Computed values

* TiZr$_{5}$C$_{3}$ [No. 146]: SevenNet-0 (machine-learned potential) minimum optical phonon frequency ω$_{min}$ at the Γ point (imaginary modes negative) 150.6 cm⁻¹
* Mg2ScPd3 [P4/mmm]: DFT-r2SCAN minimum optical phonon frequency ω$_{min}$ at the Γ point (imaginary modes negative) 86.85 cm⁻¹
* PdPtSn$_{2}$S$_{8}$ [No. 2], +3.6% biaxial strain in the (100) plane: HSE06+D3(BJ) minimum optical phonon frequency ω$_{min}$ at the Γ point (imaginary modes negative) 76.27 cm⁻¹
* CuPt-ordered InAlP2 [R3m]: DFT-r2SCAN minimum optical phonon frequency ω$_{min}$ at the Γ point (imaginary modes negative) 82.70 cm⁻¹, orientation-averaged phonon thermal conductivity at 300 K 42.29 W/mK, κ$_{lat}$ ⊥ c at 300 K 47.99 W/mK, κ$_{L}$,c(300 K) 30.89 W/mK, isotropic average of the lattice thermal conductivity tensor at 300 K in the absence of isotopic disorder 42.49 W/mK